DFT results

AlN (P63mc) with As on 2.78% of the N sites (1.3×10²¹ cm⁻³), periodic array of neutral dopants, at the undoped r2SCAN lattice, no spin-orbit coupling by HSE06 on r²SCAN geometries (remark: not checked against measurements) → host-band free-carrier count per dopant 0.00, calculated undoped host band gap 5.582 eV, calculated minimum filled-to-empty band gap E_gap of the doped material across the Brillouin-zone sampling points 4.362 eV
4H-SiC (space group P6₃mc) with 1.56% of the Si atoms replaced by Pb (7.6×10²⁰ cm⁻³), periodic array of neutral dopants, site beside 4 C (hexagonal), at the undoped r2SCAN lattice, site symmetry 3m, no spin-orbit coupling by HSE06 on r²SCAN geometries (remark: not checked against measurements; another form is close in energy, and other methods may prefer it) → host-band free-carrier count per dopant 0.00, calculated minimum filled-to-empty band gap E_gap of the doped material across the Brillouin-zone sampling points 3.090 eV
AlN (space group P63mc) doped with 1.3×10²¹ cm⁻³ Se (2.78% of the N sublattice), periodic array of neutral dopants, at the undoped r2SCAN lattice, site symmetry m, no spin-orbit coupling by TASK on r²SCAN geometries (remark: not checked against measurements; one dopant per cell can't show mixed charge states) → host-band free-carrier count per dopant 0.00
Ge_In-substituted γ-InSe (R3m) at an Ge fraction of 2% on the In site, 3.4×10²⁰ cm⁻³, bulk layered crystal, periodic array of neutral dopants, site beside 3 Se and 1 In (in its layer's upper half, along z), at the undoped r2SCAN+rVV10 lattice, site symmetry 3m, no spin-orbit coupling by TASK on r²SCAN+rVV10 geometries (remark: not checked against measurements; another form is close in energy, and other methods may prefer it; one dopant per cell can't show mixed charge states) → host-band free-carrier count per dopant 0.00
GaAs (F-43m) with Tl replacing 1.56% of the Ga atoms (3.4×10²⁰ cm⁻³), periodic array of neutral dopants, at the undoped r2SCAN lattice, no spin-orbit coupling by LAK on r²SCAN geometries (remark: not checked against measurements) → host-band free-carrier count per dopant 0.00
β-Ga2O3 (C2/m) with P on 4.17% of the Ga sites (1.6×10²¹ cm⁻³), periodic array of neutral dopants, site beside 4 O, at the undoped r2SCAN lattice, site symmetry m, no spin-orbit coupling by r2SCAN meta-GGA (remark: not checked against measurements; another form is close in energy, and other methods may prefer it; one dopant per cell can't show mixed charge states) → host-band free-carrier count per dopant 0.00
sulfur-doped 2H-WSe₂ (P63/mmc) at a doping concentration of 2.0×10²¹ cm⁻³ (6.25% of Se sites), bulk layered crystal, periodic array of neutral dopants, at the undoped r2SCAN+rVV10 lattice, no spin-orbit coupling by r²SCAN on r²SCAN+rVV10 geometries (remark: not checked against measurements) → host-band free-carrier count per dopant 0.00
heavily doped InGaZnO₄ (R3m) in which 1.4×10²¹ manganese atoms per cm³ replace 11.1% of the gallium atoms, crystal with Ga and Zn in separate layers, periodic array of neutral dopants, at the undoped r2SCAN lattice, no spin-orbit coupling by TASK on r²SCAN geometries (remark: not checked against measurements; one dopant per cell can't show mixed charge states) → host-band free-carrier count per dopant 0.00